DFT results

Calculations on SrCa3Mn2O8 [No. 99] with PBE+U yield a volume of 12 Å³/atom.

With DFT (PBEsol), we obtain for LiSbS2 [No. 156] an electron band mass of 0.85 m_0.

With DFT (r2SCAN), we obtain for TaW6Mo [P2/m] (-2% biaxial strain in the (001) plane) a DOS near EF (about ±0.2 eV) of 0.376 states/eV per atom.

Calculations on FePtPd6 [P4/mmm] with DFT (PBE) yield a net magnetic moment μ of 0.6 μB/atom.

Calculations on BaCaF2Cl2 [No. 99] with SevenNet-0 (machine-learned potential) yield a Hill shear modulus of 15.33 GPa, a Young's modulus (Voigt–Reuss–Hill average) of 41.33 GPa, an elastic stiffness coefficient c11 of 75.27 GPa, an elastic stiffness coefficient c12 of 27.51 GPa, an elastic stiffness coefficient c13 of 35.32 GPa and an elastic stiffness coefficient c33 of 60.91 GPa.

Calculations on CdHg4ZnTe6 [No. 8] with Stillinger-Weber (force field) (remark: without LO-TO splitting) yield an ω_max(Γ) of 248 cm^-1.

Calculations on hexagonal diamond silicon [No. 194] ((0001) biaxial strain, ε = -2.25%) with DFT (PBE) yield a calculated min. direct gap of 1.435 eV. Measurements on unstrained Si (Fd-3m) find a smallest direct gap of 3.48 eV.

With PBE+D3(BJ), we obtain for TaNbW2Se8 [P-6m2] (-1.5% uniaxial strain along [11-20], other dimensions held) a DOS near EF (about ±0.4 eV) of 0.380 states/eV per atom, an elastic strain energy of 2.766 meV atom⁻¹ and a uniaxial tensile stress (negative in compression) of -2.752 GPa.

Calculations on hexagonal vanadium disilicide (ε_[11-20] = -3%, uniaxial) with DFT (LDA) yield a DOS near EF (about ±0.2 eV) of 0.587 states/eV per atom.

Calculations on NiPdCu2In2 [No. 187] with DFT (PBE) yield a volumetric mass density of 9.150 g cm⁻³, a mean nearest-neighbor separation of 2.602 Å, a lattice parameter a of 4.505 Å, a c-axis length of 5.387 Å and a mean bond length between the Pd site and its 11 nearest neighbours of 2.808 Å.

Calculations on tetradymite-type Sb2SeTe2 ((0001) biaxial strain, ε = +0.75%) with PBE+D3(BJ) yield an elastic strain energy of 0.774 meV atom⁻¹ and a mean in-plane stress σ∥ (positive = tensile) of 0.568 GPa.

Calculations on ZrSn3O8 [No. 115] with DFT (PBE) yield a volumetric mass density of 5.540 g cm⁻³, a mean nearest-neighbor separation of 2.081 Å, a lattice parameter a of 4.025 Å, a c-axis length of 10.64 Å and a mean bond length between the Sn site and its 6 nearest neighbours of 2.091 Å.